Simulation summary

LaFeCoB₂ [#119] / vdW-DF3-opt2 (remark: doubtful: the average over energy may be far from the value at the Fermi level itself, and can even change the other way) / DOS within ~0.4 eV of EF 0.611 states/eV per atom
Ti₃InN₂ [#194], V_N×, 48 atoms/cell / HSE06 hybrid DFT / DOS within ~0.4 eV of EF 0.397 states/eV per atom
HfZrTa₂Te₈ [#164] / SG4 / DOS within ~0.4 eV of EF 0.487 states/eV per atom
SrNi₂Ge [#194], Pd_Ni, 1 in every 16 substituted / r2SCAN meta-GGA / DOS within ~0.4 eV of EF 0.569 states/eV per atom
Sr₂Ru₂As₂N [#12], Ge_As, 1 in every 8 substituted / r2SCAN meta-GGA / DOS within ~0.4 eV of EF 0.476 states/eV per atom
MnPd5As [P4/mmm] / r2SCAN meta-GGA / DOS within ~0.4 eV of EF 0.307 states/eV per atom / spin polarization near EF 24.96 % / maximum local spin moment 4.346 μB
Sr₃Fe₂CoO₉ [#164], Ta_Sr (site 1 of 2), 1 in every 9 substituted / WC / DOS within ~0.4 eV of EF 0.336 states/eV per atom / spin polarization near EF -42.54 % / total spin moment ms of the cell 25.41 μB / maximum local spin moment 2.801 μB
In₄AsSb₃ [#2], P_As, 1 in every 4 substituted / HSE06 hybrid DFT / DOS within ~0.4 eV of EF 0.460 states/eV per atom
MgMoPt₆ [#123], Al_Mg, 1 in every 4 substituted / DFT (PBEsol) / DOS within ~0.4 eV of EF 0.696 states/eV per atom
MnCo2Sn [P4/mmm] / mBEEF / DOS within ~0.4 eV of EF 0.650 states/eV per atom / spin polarization near EF -6.86 % / maximum local spin moment 3.559 μB; vs observed: MnCo2Sn (L2_1, Fm-3m): ordered moment 3.6 μB (for Mn)
FeSi2 [P4/mmm], Ti substituting for Si, 1 in 16 / r2SCAN meta-GGA / DOS within ~0.4 eV of EF 0.398 states/eV per atom
Sn₅Te₆ [#12], In_Sn (site 1 of 3), 1 in every 15 substituted / EV93 / DOS within ~0.4 eV of EF 0.466 states/eV per atom
Pt₂Zn₃Sn₂ [#194], As_Sn, 1 in every 12 substituted / HSE06 hybrid DFT / DOS within ~0.4 eV of EF 0.232 states/eV per atom
Hf₂ZrTiN₄ [#166] / HSE06 hybrid DFT / DOS within ~0.4 eV of EF 0.275 states/eV per atom
pentatantalum trisilicide (Ta₅Si₃) [#69], Al_Si (10-fold site), 1 in every 12 substituted / HSE06 hybrid DFT / DOS within ~0.4 eV of EF 0.265 states/eV per atom
IrCo₃Si₂ [#26], Ir_Co× (next to 4 Si), 24 atoms/cell / r2SCAN meta-GGA / DOS within ~0.4 eV of EF 0.570 states/eV per atom / spin polarization near EF -34.52 % / total spin moment ms of the cell 10.06 μB / maximum local spin moment 1.472 μB
Rb₂NbF₆ [#164], O_F, doped with 8.33% oxygen / DFT (PBEsol) / DOS within ~0.4 eV of EF 0.606 states/eV per atom
Ta₂Pd₉Ga [#123], V_Ta×, 24 atoms/cell / SOGGA / DOS within ~0.4 eV of EF 0.549 states/eV per atom
La₂RuAgC [#123] / DFT-LDA / DOS within ~0.4 eV of EF 0.554 states/eV per atom
Ti₅C₃P₂ [#166], P_C× (site 2 of 2), 40 atoms/cell / HSE12 / DOS within ~0.4 eV of EF 0.281 states/eV per atom
Zr₃Pd₂Zn₇ [#12], V_Zr× (20-fold site), 36 atoms/cell / r2SCAN meta-GGA / DOS within ~0.4 eV of EF 0.799 states/eV per atom
BaZn₂AlGe [#107] / rev-vdW-DF2 / DOS within ~0.4 eV of EF 0.331 states/eV per atom
TiZr₂TaSe₈ [#12], Te_Se (site 1 of 4), 1 in every 16 substituted / r²SCAN+D3(BJ) / DOS within ~0.4 eV of EF 0.356 states/eV per atom
LuRhSn [#157] / r²SCAN+SOC / DOS within ~0.4 eV of EF 0.520 states/eV per atom
Zr₈C₄O [#115], Oᵢ×, 26 atoms/cell / r2SCAN meta-GGA / DOS within ~0.4 eV of EF 0.472 states/eV per atom
Sr₃Mg₂Au₄Ga₂ [#164], V_Sr× (next to 6 Au and 6 Ga), 44 atoms/cell / DFT (PBEsol) / DOS within ~0.4 eV of EF 0.520 states/eV per atom
LaAl2SnSi [Cmcm] / DFT (PBEsol) / DOS within ~0.4 eV of EF 0.619 states/eV per atom / highest phonon frequency at q = 0 for the cell used in the calculation 335.4 cm-1
Sn₃Ge₇ [#44], V_Ge× (site 3 of 7), 30 atoms/cell / DFT-LDA / DOS within ~0.4 eV of EF 0.236 states/eV per atom
Bi₃SeS₃ [#11] / rev-vdW-DF2 / DOS within ~0.4 eV of EF 0.266 states/eV per atom
RhPtGe [#216] / HSE06 hybrid DFT / DOS within ~0.4 eV of EF 0.310 states/eV per atom
Zn₇Al [#12], Hᵢ×, 32 atoms/cell / MS-PBEl (remark: doubtful) / DOS within ~0.4 eV of EF 0.304 states/eV per atom
CrPd8 [I4/mmm] / r2SCAN meta-GGA / DOS within ~0.4 eV of EF 1.252 states/eV per atom / spin polarization near EF 35.83 % / maximum local spin moment 2.971 μB